Computed values

compound	case	theory	remark	barrier height from the adsorbed reactant to the transition state [eV]
elementary step NH$_{2}$N* + * → NHN* + H* on Ru(10$\bar{1}$5)	-	optB88-vdW//rev-vdW-DF2	the same calculation in rev-vdW-DF2 missed its lab check	0.71
reaction Ti(CH3)2Cp2* → Ti(CH3)Cp2* + CH3* on Si-terminated C54-TiSi2(111) precovered with 8.8 Si per nm²	slab area 1.82 × 10⁻¹⁴ cm² per cell	optB88-vdW//rev-vdW-DF2	the same calculation in rev-vdW-DF2 missed its lab check on clean surfaces' barriers; a pose with a barely broken bond is lower; an adsorbed state may be short-lived; the search may have missed a lower arrangement of the layer	0.06
SiI$_{2}$ transfer from adsorbed cyclo[CH(SiI$_{2}$)CHCHCHCH] to the Si-terminated IrSi(011) surface (indexed with b < a < c) to leave adsorbed Cp	-	optB88-vdW//rev-vdW-DF2	the same calculation in rev-vdW-DF2 missed its lab check	0.72
CH$_{3}$C* dissociation into CH$_{3}$* and C* on the Al-terminated γ-TiAl(110) surface	-	RPBE//rev-vdW-DF2	-	1.33